Simulation summary

formula & symmetry & functional & ρλ figure of merit along the worst transport axis [×10⁻¹⁶ Ω m²] \\
\hline
Zr4SnGeC2 & P-6m2 & r²SCAN & 67.0 \\
Y2B5 & P21/c & r²SCAN & 48.3 \\
PuPd5Al2 & I4/mmm & r²SCAN & 43.3 \\
HfAg2Zn9 & R-3m & r²SCAN & 26.1 \\